{"formula": "adsorbate-free Ir(111) surface", "case": "ordered monolayer of the alcohol C12H26O (R-OH → RO* + ½ H2, R = dodecyl), 4.49 molecules/nm², 2 per cell", "xc": "rev-vdW-DF2", "remark": "not checked against measurements", "bare-substrate work function [eV]": 5.78}
{"formula": "interstitial O near the interfaces of SiO2 on 4H-SiC(0001) and (000-1)", "case": "0.3 Å into 4H-SiC from interface 1, Si face (0001) of 4H-SiC against SiO2, bonded to 1 C + 1 Si at charge 0 and to 4 Si at charge -2", "xc": "TASK", "remark": "one site in one model; shallow levels aren't counted", "stable charge state across the 4H-SiC band gap [e]": 0.00}